| crystal | space group | case | functional | remark | A(¹³C) principal value (smallest in magnitude) [MHz] | principal ¹³C hyperfine coupling constant of intermediate magnitude [MHz] | largest-magnitude principal value of the ¹³C hyperfine tensor [MHz] | core polarisation term of the ¹³C isotropic HFCC [MHz] |
|---|---|---|---|---|---|---|---|---|
| 4H-carborundum | - | O interstitial neighboring a Ti substitutional on Si, 4H polytype, charge -1, spin 1/2, on the quasi-cubic site of Si, about Cs symmetry, nucleus: C with 4 Si at 1.86 to 1.92 Å, 4.7 Å from the atom with the most spin | HSE06 | this charge is never the stable one; sensitive to the k-mesh | 23.5 | 23.5 | 26.4 | -0.32 |
| cubic diamond (carbon) | - | Mg on a lattice site neighboring Ge on a lattice site, charge -1, spin 1/2, about Cs symmetry, nucleus: C with 4 C at 1.55 to 1.58 Å, 2.56 Å from the atom with the most spin, mean of 2 alike | HSE06 | - | 17.4 | 17.5 | 21.7 | -0.87 |
| diamond-cubic Ge | Fd-3m | C on Ge's site next to N on Ge's site, at the measured lattice, charge 0, spin 1/2, about C3v symmetry, nucleus: C with 3 Ge at 1.99 Å, part of the defect and with the most spin | HSE06 | - | 44.9 | 44.9 | 214 | -68.6 |